When a surface Zn atom (bonded to 2 O and F, and to Cl of the adsorbate; 1.2 Å below the adsorbate-free surface's top heavy atom) beside reacted SiH2Cl2 (split into ClFH2Si (with F from the slab, with no bond to the surface) and Cl (on Zn)) on wurtzite ZnO(101̄0) fluorinated to 11.9 F/nm² (at a coverage of 0.75/nm²) is calculated with r²SCAN on r²SCAN+rVV10 geometries (remark: the surface is metastable, as it has a lower form; other products may be lower), the ground-state Bader charge of Zn is 1.32 e and the QTAIM charge of Zn in the presence of the core hole, including the hole's charge is 1.90 e.
We ran r²SCAN on r²SCAN+rVV10 geometries on a Zn atom (bonded to 3 Pt of the surface) of the adsorbed product of the step ZnEt* → Zn* + Et* (earlier: ZnEt2 dissociates at its bond to Et) on bare Pt(111) (coverage 0.94 per nm²) (remark: the program warned about the relaxation's electronic state; the product may have lower forms) and found that its ground-state Bader charge of Zn is 0.52 e, its QTAIM charge of Zn in the presence of the core hole, including the hole's charge is 0.69 e and its gain in QTAIM electron population of the adsorbate due to the core hole (exaggerates the charge transfer) is 0.82.